DFT results

Calculations on La4SrTe5 in #139 with r²SCAN+rVV10 yield an unscreened Drude plasma frequency ħω_p of 4.13 eV, a minimum Drude plasma frequency over polarization directions of 3.25 eV, an energy of the lowest-lying plasmon of 10.29 eV, a solar energy absorption of an opaque layer of 58 %, a T_vis of a 10 nm film of 77 % and a bandwidth of hyperbolic dispersion of 0.00 eV.
With r²SCAN+U, we obtain for MgCr2Sb2(PO4)4 in P-1 a first-neighbor distance r(P–O) of 1.49 Å, a first-neighbor distance r(Cr–O) of 1.98 Å, a first-neighbor distance r(Sb–O) of 2.00 Å and a first-neighbor distance r(Mg–O) of 2.03 Å.